Simulation summary

bare W(110), reaction Hf(NMe2)4 → Hf(NMe2)3* + NMe2* (Hf(NMe2)4 = tetrakis(dimethylamido)hafnium) at a full inhibitor layer of aniline (bound by aniline → C6H6N* + ½ H2; 2.7 per nm²), less one molecule per cell,, 1.48 nm² cell by rev-vdW-DF2//r2SCAN+rVV10 (remark: not checked against measurements; from a constrained structure, not a true saddle) -> TS energy relative to separated reactants 0.56 eV, E_a from the adsorbed state 1.43 eV, TS energy on the inhibited surface relative to that on the uninhibited surface, each at its best site 3.56 eV
bare Ru(0001), reaction Ru(tmm)(CO)3 → Ru(tmm)(CO)2* + CO* (Ru(tmm)(CO)3 = tricarbonyl(trimethylenemethane)ruthenium) at a full inhibitor layer of 1-hexene (bound by BuCHCH2 → C6H11* + ½ H2; 4.4 per nm²), 1.57 nm² cell by r2SCAN+rVV10 (remark: not checked against measurements; an unconfirmed saddle; the inhibitors move aside, over an unknown barrier; the top may be a constrained point on the way into the layer) -> TS energy relative to separated reactants -0.01 eV, E_a from the adsorbed state 0.55 eV, TS energy on the inhibited surface relative to that on the uninhibited surface, each at its best site 3.93 eV
O-terminated TiN(111) with 1 ML O on the sites of the next N layer and H on 1/3 of the O atoms, reaction O-H* + MoO2(acac)2 → O-MoO2(acac)* + Hacac (MoO2(acac)2 = bis(acetylacetonato)dioxomolybdenum), in-plane cell area 1.62 nm² by r2SCAN+rVV10 (remark: this method missed its lab check on barriers; a structure isn't fully relaxed; other bonds change too; the path was followed in a higher electronic state) -> TS energy relative to separated reactants -0.08 eV
OH-terminated amorphous HfO2 (6.7 OH nm⁻²), reaction [C6H6N]* + InMe3 → Me* + [C6H6N]InMe2 (InMe3 = trimethylindium) at a full inhibitor layer of aniline (bound by aniline + OH* → C6H6N* + H2O; 4.2 per nm²), less one molecule per cell,, in-plane cell area 1.19 nm² by optB88-vdW//r2SCAN+rVV10 (remark: not checked against measurements; from a constrained structure, not a true saddle; one patch of a glass that a learned potential made; the products lie above the transition state) -> TS energy relative to separated reactants 0.14 eV
OH-terminated amorphous Al2O3 (7.2 OH nm⁻²), reaction O-H* + MoCl5 → O-MoCl4* + HCl at a full inhibitor layer of (dimethylamino)dimethyl(3,3,3-trifluoropropyl)silane (bound by SiMe2(C2H4CF3)(NMe2) + H* → SiC5H10F3* + C2H7N; 1.8 per nm²), in-plane cell area 1.11 nm² by r2SCAN+rVV10 (remark: not checked against measurements; an unconfirmed saddle; one patch of a glass that a learned potential made; the slab has a lower form) -> TS energy relative to separated reactants 0.32 eV, E_a from the adsorbed state 1.18 eV, TS energy on the inhibited surface relative to that on the uninhibited surface, each at its best site 1.64 eV
bare Cu(111) surface, reaction [C6H6N]* + Ru(acac)2(CO)2 → acac* + [C6H6N]Ru(acac)(CO)2 (Ru(acac)2(CO)2 = bis(acetylacetonato)dicarbonylruthenium) at a full inhibitor layer of aniline (bound by aniline → C6H6N* + ½ H2; 5.4 per nm²), in-plane cell area 1.48 nm² by r2SCAN+rVV10 (remark: not checked against measurements; a surface atom is drawn up, over an unknown barrier; from a constrained structure, not a true saddle) -> TS energy relative to separated reactants 2.80 eV, E_a from the adsorbed state 3.33 eV
amorphous Si3N4 film surface with NH2 and NH site densities of 4.3 and 4.3 nm⁻², respectively, reaction [C6H12BO2]* + Ru(tmm)(CO)3 → [C6H12BO2]Ru(tmm)(CO)2* + CO (Ru(tmm)(CO)3 = tricarbonyl(trimethylenemethane)ruthenium) at a full inhibitor layer of pinacolborane (bound by HBpin + H* → BC6H12O2* + H2; 1.7 per nm²), less one molecule per cell,, in-plane cell area 1.16 nm² by ωB97M-V//r2SCAN+rVV10 (remark: not checked against measurements; its edge-sharing tetrahedra may be unusually reactive; one patch of a glass that a learned potential made; the slab has a lower form) -> TS energy relative to separated reactants 0.99 eV, E_a from the adsorbed state 1.89 eV, energy change of reaction from isolated reactants to adsorbed products 0.59 eV, E(separated products) − E(separated reactants) 0.77 eV
OH-terminated amorphous SiO2 (4.1 OH nm⁻²), reaction RuCpEt(CO)2 → Ru(C5H5)Et(CO)* + CO (RuCpEt(CO)2 = dicarbonyl(cyclopentadienyl)(ethyl)ruthenium) at a full inhibitor layer of acetic acid (bound by AcOH + OH* → C2H3O2* + H2O; 3.4 per nm²), less one molecule per cell,, in-plane cell area 1.45 nm² by r2SCAN+rVV10 (remark: not checked against measurements; an unconfirmed saddle; one patch of a glass that a learned potential made; the slab has a lower form) -> TS energy relative to separated reactants 1.63 eV, E_a from the adsorbed state 2.38 eV, TS energy on the inhibited surface relative to that on the uninhibited surface, each at its best site 0.29 eV
w-CoO(0001) with a bridging OH density of 5.7 × 10¹⁴ cm⁻² (Co native oxide model), reaction O-H* + Hf(NMe2)4 → O-Hf(NMe2)3* + HNMe2 (Hf(NMe2)4 = tetrakis(dimethylamido)hafnium) at a full inhibitor layer of 3-hexyne (bound by hexyne + H* → C6H11*; 2.8 per nm²), less one molecule per cell,, in-plane cell area 1.40 nm² by rev-vdW-DF2//r2SCAN+rVV10 (remark: not checked against measurements; the top may be a constrained point on the way into the layer; this method nearly closes the oxide's gap) -> TS energy relative to separated reactants -0.04 eV
Ru(0001) surface covered by disordered RuO2 with 3.8 OH/nm² (Ru native-oxide model), reaction O-H* + Hf(NMe2)4 → O-Hf(NMe2)3* + HNMe2 (Hf(NMe2)4 = tetrakis(dimethylamido)hafnium) at a full inhibitor layer of pyridine (bound by pyridine → pyridine*; 1.9 per nm²), less one molecule per cell,, in-plane cell area 1.57 nm² by optB88-vdW//r2SCAN+rVV10 (remark: not checked against measurements; from a constrained structure, not a true saddle; its electronic state is in doubt; one patch of a glass that a learned potential made) -> TS energy relative to separated reactants -2.92 eV, TS energy on the inhibited surface relative to that on the uninhibited surface, each at its best site 0.30 eV